Q: What does r2SCAN meta-GGA give for wz-Al0.75Sc0.25N:Zn,Si with 8.33% Zn and 8.33% Si as percentages of all cation sites (no applied stress, one SQS realization with cell contents Al28Sc12Si4Zn4N48)?
A: The static k value perpendicular to the c-axis at fixed strain is 9.57 and the low-frequency dielectric constant for E ∥ c, clamped cell is 12.75.

Task: estimate the HSE06 hybrid DFT result for V_O–N complex near the a-Al2O3/a-InGaZnO4 interface (d_int = 6.4 Å (in a-InGaZnO4, from interface #1)) (remark: one site in one model; one charge is only metastable; the glass itself may hold the carrier; includes a wider rearrangement of the stack; its depth differs with its charge; this method missed its lab check).
Answer: (+1/0) charge transition level above the a-InGaZnO4 VBM 2.98 eV

Task: estimate the PW6B95-D3(BJ)//ωB97X-D3(BJ) result for InCl3 + SiF2 → In(SiClF2)Cl2 (insertion, gas phase).
Answer: heat of reaction ΔH at 298 K -155.5 kJ mol⁻¹

Task: estimate the r2SCAN meta-GGA result for an O atom (bonded to 1 In and 2 Ga; to 2 In and 2 Ga without the defect; 2.65 Å from the defect) at an O vacancy holding one H (charge -1; as H on metal; the missing O was bonded to 4 Ga; nearest metals Ga at 1.7 Å, Ga at 2.0 Å, Ga at 2.2 Å, Ga at 2.2 Å and Ga at 3.3 Å) in amorphous In-Ga-O with In:Ga = 1:2 (remark: not checked against measurements; a learned potential made the glass; it may ionize in a larger cell; metals trap two of the electrons, and in HSE06 such forms are almost never as stable as charge +1; without the cell's charged background, about 0.2 eV higher per unit of positive charge; with the core hole its sign may differ).
Answer: initial-state O 1s core-level shift (CLS) from the mean O binding energy in the defect-free film -0.63 eV and O 1s BE shift (initial state only, same atom, defective minus pristine) -0.51 eV